DFT results

With HSE12, we obtain for RuIr2Cu2Al4 [C2] a DOS within ~0.4 eV of E_F of 0.480 states/eV per atom.

Calculations on the (100) surface plane of MnCu2Zn6 [C2/m] (10.5 Å thin film) with PBEsol (remark: not the ground state) yield a DOS within ~0.2 eV of E_F of 0.430 states/eV per atom, a near-E_F spin polarization of -27.84 % and a highest spin moment of any atom of 3.098 μB.

Calculations on a neutral Zn vacancy defect (VZn) (site 2 of 3) in ordered Hg0.25Zn0.75Te [Pm] (32 atoms per supercell, pure elements as reference) with HSE06 (remark: doubtful: it includes the strain energy of another functional's geometry) yield an E_form of 3.1 eV.

With r²SCAN, we obtain for the (11-20) surface plane of FeCoPt [P-6m2] (6.1 Å thin film) a mean NN distance of 2.445 Å, a geometric slab thickness excluding atomic radii of 4.183 Å and a minimum interatomic distance of 2.343 Å.

With r²SCAN, we obtain for gallium(II) sulfide [Pnnm] a heat of formation of -0.7 eV atom⁻¹. Experiment gives GaS (P63/mmc) a formation enthalpy of -50 kcal/mol (298 K).

Calculations on the (010) surface of Na2Cu2ZrS4 [C2/m] (3.7 Å film) with r²SCAN yield an ionization energy of 5.1 eV.

With PBEsol, we obtain for SrAgCuGe2 [I-4m2] a DOS within ~0.4 eV of E_F of 0.325 states/eV per atom.

Calculations on the (11-20) surface of Au2SnSb [R3m] (8.3 Å film) with HSE06 (remark: doubtful: it includes the strain energy of another functional's geometry) yield a surface formation energy of 0.3 J/m^2.